pyrrole adsorbed on hydroxylated monoclinic HfO2(-111), with 2.3 terminal OH and 2.3 bridging OH per nm², coverage 0.76 per nm², intact | r2SCAN+rVV10 | substrate deformation energy E$_{def}$,sub: 0.22 eV | adsorbate contribution to the deformation energy: 0.09 eV | E$_{int}$ between the deformed adsorbate and surface: -1.40 eV | dispersion component of the adsorption energy from the nonlocal correlation functional: -0.39 eV